DFT results

compound; system; theory; remark; decadic logarithm of the reaction probability per incident molecule at 250 °C
bare TiN(100) surface; "reaction [C4H10O3P]* + Mo(CO)6 → [C4H10O3P]Mo(CO)5* + CO at a full inhibitor layer of butylphosphonic acid (bound by BuPO3H2 → PC4H10O3* + ½ H2; 5.6 per nm²), less one molecule per cell,, 1.78 nm² supercell, gas pressure 10 Pa"; transition-state theory on optB88-vdW//r2SCAN+rVV10; "not checked against measurements; from a constrained structure, not a true saddle; with estimated vibrations"; -37.0